DFT results

With rMS-RPBEl, we obtain for a slab model of the (10-10) surface of Au5Ta (about 13 Å thick ({11-20} on the underlying hexagonal axes)) a D(E) averaged from about 0.2 eV below to about 0.2 eV above EF of 0.573 states/eV per atom. Calculations on trigonal InPd3Hf2 (10-10) in P-3m1 (12.0 Å film) with WC yield a D(E) averaged from about 0.2 eV below to about 0.2 eV above EF of 0.686 states/eV per atom. Calculations on a slab model of the (311) surface of ytterbium trialuminide (YbAl3) (about 8 Å thick) with DFT-PBEsol (remark: doubtful) yield a D(E) averaged from about 0.2 eV below to about 0.2 eV above EF of 0.841 states/eV per atom. With hybrid DFT (HSE06), we obtain for cubic InPd2Mn (1 1 0) in Fm-3m (6.7 Å film) a D(E) averaged from about 0.2 eV below to about 0.2 eV above EF of 0.407 states/eV per atom and a largest local magnetic moment (spin contribution) of 4.621 Bohr magnetons. Calculations on a (110) film of Sr4RhAg2 (about 13 Å thick (on the ordered crystal's own axes), with Na for the outermost Sr) with DFT (LDA) yield a D(E) averaged from about 0.2 eV below to about 0.2 eV above EF of 0.606 states/eV per atom. With DFT-PBEsol, we obtain for tetragonal RuWV (1 0 0) in P4/nmm (4.5 Å film) a D(E) averaged from about 0.2 eV below to about 0.2 eV above EF of 0.828 states/eV per atom, a spin polarisation in the vicinity of the Fermi level of 16.32 % and a largest local magnetic moment (spin contribution) of 0.529 Bohr magnetons. Calculations on the (11-20) surface of AlSnS2 in R-3m (6.9 Å film) with hybrid DFT (HSE06) yield a D(E) averaged from about 0.2 eV below to about 0.2 eV above EF of 0.171 states/eV per atom. With optB86b-vdW, we obtain for tetragonal ZrHfCSi in P4/mmm a D(E) averaged from about 0.2 eV below to about 0.2 eV above EF of 0.186 states/eV per atom and an average Fermi velocity of 4.237 10⁵ m/s. With BEEF-vdW, we obtain for monoclinic MoTi4 (0 1 0) in P21/m (6.5 Å film) a D(E) averaged from about 0.2 eV below to about 0.2 eV above EF of 1.881 states/eV per atom. With DFT (r2SCAN), we obtain for trigonal AuPd2Te6 (11-20) in P-31m (14.2 Å film) a D(E) averaged from about 0.2 eV below to about 0.2 eV above EF of 0.331 states/eV per atom. Calculations on tetragonal VTi2Zr2N5 (1 1 0) in I4mm (8.7 Å film) with HISS yield a D(E) averaged from about 0.2 eV below to about 0.2 eV above EF of 0.228 states/eV per atom. With vdW-DF3-opt1, we obtain for a slab model of the (110) surface of ZnMgSr2 (about 14 Å thick (on the ordered crystal's own axes)) a D(E) averaged from about 0.2 eV below to about 0.2 eV above EF of 0.830 states/eV per atom. With hybrid DFT (HSE06), we obtain for a slab model of the (110) surface of Zn4Ca5Ge (about 10 Å thick (on the ordered crystal's own axes), with Li for the outermost Ca) a D(E) averaged from about 0.2 eV below to about 0.2 eV above EF of 0.359 states/eV per atom. With DFT (r2SCAN), we obtain for orthorhombic CuIr2Sc3 in Cmmm a D(E) averaged from about 0.2 eV below to about 0.2 eV above EF of 0.491 states/eV per atom. Calculations on a slab model of the (0001) surface of Co3Fe2 (about 8 Å thick ({111} on the underlying cubic axes), with Mn for the outermost Co) with hybrid DFT (HSE06) (remark: doubtful: the cells may be in different spin or electronic states, so their differences needn't come from the stated change) yield a D(E) averaged from about 0.2 eV below to about 0.2 eV above EF of 0.303 states/eV per atom and a spin polarisation in the vicinity of the Fermi level of -43.79 %. Calculations on a (10-10) film of MgIr2Sn2 (about 12 Å thick (on the ordered crystal's own axes)) with DFT-PBEsol yield a D(E) averaged from about 0.2 eV below to about 0.2 eV above EF of 0.483 states/eV per atom. Calculations on tetragonal RuV8 (1 0 1) in I4/mmm (5.6 Å film) with DFT-PBEsol yield a D(E) averaged from about 0.2 eV below to about 0.2 eV above EF of 1.377 states/eV per atom. Calculations on a slab model of the (110) surface of GaInYLa (about 8 Å thick, with Pb for the outermost In) with DFT (r2SCAN) yield a D(E) averaged from about 0.2 eV below to about 0.2 eV above EF of 0.800 states/eV per atom. Calculations on a slab model of the (311) surface of Sn2Ir (about 8 Å thick, with Pb for the outermost Sn) with HISS yield a D(E) averaged from about 0.2 eV below to about 0.2 eV above EF of 0.481 states/eV per atom. With mTASK, we obtain for the (010) surface of LaIrAuAl5 in Imm2 (11.0 Å film) a D(E) averaged from about 0.2 eV below to about 0.2 eV above EF of 0.304 states/eV per atom. With DFT (r2SCAN), we obtain for tetragonal CuPt3Co2 (1 0 1) in P4/mmm (5.2 Å film) a D(E) averaged from about 0.2 eV below to about 0.2 eV above EF of 0.782 states/eV per atom, a spin polarisation in the vicinity of the Fermi level of -36.26 % and a largest local magnetic moment (spin contribution) of 2.276 Bohr magnetons. Calculations on trigonal Al6Cu2CoRu in P3m1 with hybrid DFT (HSE06) yield a D(E) averaged from about 0.2 eV below to about 0.2 eV above EF of 0.272 states/eV per atom. With DFT (r2SCAN), we obtain for tetragonal GaIn5Mg4 (1 0 1) in P4/mmm (12.8 Å film) (remark: doubtful: the cells may differ in a second way, such as a distortion that only some of them made, so their differences needn't come from the stated change) a D(E) averaged from about 0.2 eV below to about 0.2 eV above EF of 0.416 states/eV per atom. Calculations on tetragonal RuTa2 (0 0 1) in I4/mmm (19.3 Å film) with hybrid DFT (HSE06) yield a D(E) averaged from about 0.2 eV below to about 0.2 eV above EF of 0.830 states/eV per atom.